Calculated properties

When a Ga atom (bonded to 4 O at 1.82 to 1.85 Å) in amorphous InGaZnO4 of low density (5.53 g/cm³) (defect-free, quenched sample 7) is calculated with r2SCAN with semicore states (remark: such values missed their lab check; a learned potential made the glass), the ⁷¹Ga C_Q is -8.2 MHz.